Formula & Case & Method & Remark & Formation energy at the electrode's Fermi level (against bcc Nb and hcp Hf) [eV] \\
\hline
Nb on Hf's site in a stack of monoclinic HfO$_2$(010) between TiN(001) electrodes & in m-HfO$_2$, 3.1 Å from the outermost atomic plane of the electrode at interface 1, coordinated by 7 O, 9.4×10¹³ cm⁻² & LAK & one site in one model; includes another atom's leaving its site; includes a wider rearrangement of the stack; not checked against measurements & 2.72 \\